DFT results

1. InN, Co(In), 1 in 18: PBEsol+DMFT largest long-lived d-shell local moment in the paramagnetic state 3.621 Bohr magnetons, maximum instantaneous local moment of a d shell 3.672 Bohr magnetons